DFT-r2SCAN predicts that 1/3[-12-10](10-10) slip in zinc monosulfide (ZnS) in P6_3mc (between atomic planes 1.10 Å apart, between its closer planes) (remark: not checked against measurements) has a γ_usf with in-plane atomic positions held fixed and relaxation along the plane normal of 1205 mJ/m², a position of the unstable stacking fault as a fraction of the slip vector (normal relaxation only) of 0.5 and an ideal shear strength (atoms relaxed only normal to the slip plane) of 15.38 GPa.
DFT-r2SCAN predicts that Sc-doped antipolar o-Hf0.5Zr0.5O2 (Pbca), Sc on 6.25% of cation sites, 1.56% compensating and 1.56% uncompensated V_O as fractions of O sites (stress-free, one quasi-random Hf15Zr15Sc2O62 cell) (remark: not checked against measurements) has a shortest pseudocubic lattice parameter of 5.028 angstrom, a pseudocubic lattice parameter bpc, with apc ≤ bpc ≤ cpc of 5.080 angstrom and a longest pseudocubic lattice parameter of 5.240 angstrom.
B2GP-PLYP-D3(BJ)//ωB97X-D3(BJ) gives gaseous Rh(allyl)(CO) (name: (allyl)(carbonyl)rhodium) (remark: not checked against measurements) a vertical ionisation energy (VIE) of 7.80 eV, an adiabatic ionisation potential (AIP) of 7.65 eV, a vertical electron affinity (VEA) of 0.72 eV, an adiabatic electron affinity Eea of 0.96 eV and a vertical detachment energy (VDE) of the anion of 1.17 eV.
PBEsol + Kubo-Greenwood predicts that oxygen atoms inserted at random interstitial positions in elemental ruthenium (Ru) in P6_3/mmc (3.1 per 100 lattice sites, atoms at rest, averaged over directions) (remark: not checked against measurements) has a residual resistivity ρ0 of 19.0 μΩ cm and a ρ_res/c (c = defect concentration) of 6.1 μΩ cm per % of sites.